crystal	space group	system	theory	remark	result
Y3ScIn4	-	slab model of the (110) surface, ~10 Å thick, outermost In replaced by Ga	r²SCAN	-	density of states within about 0.2 eV of the Fermi level 0.686 states/eV per atom
Pd3NiGe4	Pm	As dopant on a Ge site (As_Ge) (next to 2 Ge, 2 Ni and 4 Pd), 1 out of 16	HSE	doubtful: it includes the strain energy of another functional's geometry	substitution energy 0.30 eV
(110)-oriented MnP-type PdGe surface	Pnma	7.6-Å-thick slab	r²SCAN	doubtful	density of states within about 0.2 eV of the Fermi level 0.413 states/eV per atom
Cs2UO4	I4/mmm	-	HSE	-	computed widest gap near the Fermi level 3.659 eV; computed gap between filled and empty levels 3.659 eV
(0001)-oriented Mn2Ga2Si surface	P-3m1	10.0-Å-thick slab	HSE	doubtful: it includes the strain energy of another functional's geometry	surface energy 1.11 J/m²
La2CoMnO6	P2_1/c	-	PET-OMat-S (machine-learned potential)	-	volume 12.2 Å³ per atom
(001)-oriented HfTiS4 surface	P2_1	12.2-Å-thick slab	GW (G₀W₀@r2SCAN)	-	computed smallest direct gap 1.785 eV
SrMgAg5	I-4m2	(100) surface, 10.8 Å film	r²SCAN	-	surface energy 0.93 J/m²
(110)-oriented VMo4Ir5 surface	P4/mmm	5.8-Å-thick slab	HSE	-	computed band gap 0.00 eV
Ge2SeTe	-	Br dopant on a Se site (Br_Se) in a sheet, 25% Br-doped, at an in-plane biaxial strain of +0.75%	DFT-LDA	doubtful	work function 3.65 eV
(110)-oriented Ti6N5 surface	C2/m	8.5-Å-thick slab	GGA-PBEsol	-	work function 3.26 eV
ScTiRh	P4/nmm	-	r²SCAN	-	lattice constant a 3.064 Å; lattice constant c 11.32 Å
K2CuBr3	Pnma	-	r2SCANh	-	computed widest gap near the Fermi level 3.299 eV; computed gap between filled and empty levels 3.299 eV
Zn4Se3Te	Amm2	neutral Te-on-Se antisite defect (Te_Se) (site 1 of 2), 32 atoms/cell	r²SCAN	-	mean outward shift of the defect site's first shell of neighbours 0.130 Å; largest shift of a host atom 0.149 Å
K2LiSb	Cmcm	neutral K vacancy (V_K), 32 atoms/cell	GGA-PBEsol	doubtful: the moment doesn't fit the electron count, so bands are partly filled on this k-mesh	net spin moment of the cell 0.748 μB; largest spin moment on one atom 0.099 μB
pyrite-type SiN2	-	Cl dopant on a N site (Cl_N), 1 out of 16	GGA-PBEsol	-	substitution energy 6.69 eV
(100)-oriented AgInBi surface	Immm	6.2-Å-thick slab	GGA-PBEsol	-	surface energy 0.70 J/m²
AlIn2GaPAs3	Cm	-	r²SCAN	-	formation energy -0.44 eV per atom
Ti4BiN2S	P-6m2	-	BEEF-vdW	-	density of states within about 0.2 eV of the Fermi level 0.533 states/eV per atom
Ba2PdGa2	C2/m	-	HSE	doubtful: it includes the strain energy of another functional's geometry	formation energy -0.54 eV per atom
Cs5CuBi2	R-3m	neutral Cs vacancy (V_Cs) (14-fold site), 32-atom simulation cell, with respect to the elemental phases	optB88-vdW	doubtful: it includes the strain energy of another functional's geometry	formation energy 1.18 eV
Rb2IBrF2	Cmcm	-	r2SCAN-L	doubtful: it includes the strain energy of another functional's geometry	energy of mixing from RbIF and RbBrF in the I4/mmm structure -12.51 meV/atom
(010)-oriented Mg2Pt3Al surface	Cmmm	18.5-Å-thick slab	HSE	-	computed band gap 0.00 eV
CsAsH2	Cm	-	WC	-	hole mass (harmonic mean over directions) 1.971 m_e
ZrTaCo4	F-43m	-	AM05	-	density of states within about 0.4 eV of the Fermi level 1.437 states/eV per atom; spin polarisation near the Fermi level -17.97 %; largest spin moment on one atom 0.479 μB
(100)-oriented Fe2Co2Ni surface	I4mm	6.1-Å-thick slab	HSE	doubtful: the run may have ended in a false, metastable or unconverged electronic or spin state	work function 3.99 eV
D019 MoCo3	-	Mn dopant on a Mo site (Mn_Mo), 1 out of 6	GGA-PBEsol	-	density of states within about 0.4 eV of the Fermi level 1.079 states/eV per atom; spin polarisation near the Fermi level 13.77 %; net spin moment of the cell 6.016 μB; largest spin moment on one atom 1.850 μB
Zr2Zn3Ga3	Pmmm	neutral Zn vacancy (V_Zn) (site 1 of 3), 32 atoms/cell	GGA-PBEsol	-	density of states within about 0.4 eV of the Fermi level 0.323 states/eV per atom
BaPt3	R-3m	-	r²SCAN	-	volume 24.6 Å³ per atom
Sr3MgP	Pm-3m	-	HISS	-	density of states within about 0.4 eV of the Fermi level 0.676 states/eV per atom
(010)-oriented Ga3NPSb surface	Cm	7.5-Å-thick slab	HISS	-	computed smallest direct gap 2.327 eV
TiPdSi	P-62m	-	r²SCAN	-	density of states within about 0.4 eV of the Fermi level 0.572 states/eV per atom